First-principles data

According to hybrid DFT (HSE06), S(Se)^× (site 4 of 4) in Ge6SSe4Te (No. 156) (36-atom cell, chemical potentials of the pure elements) has a formation energy of 0.11 eV.